Simulation summary

| crystal | case | theory | remark | d_avg of the bonds involved in the stretching mode [Å] | Cartesian interatomic force constant along the bond [eV/Å²] | fraction of the band's vibrational character from the assigned motion [%] |
|---|---|---|---|---|---|---|
| OH-terminated α-cristobalite SiO2(101) with 4.9 single Si-OH groups per nm² | band of the Si-O stretch of OH bonded to Si (2 modes per cell) at the reacting site after the step Hf-O-H* + GaMe3 → Hf-O-GaMe2* + CH4 (earlier: HfCl4 binds at O-H and loses Cl as HCl, then H2O replaces the grafted group's Cl with OH, releasing HCl (three times)), cell area 1.6 nm² | r2SCAN+rVV10 | the product may have lower forms | 1.614 | 28.1 | 73 |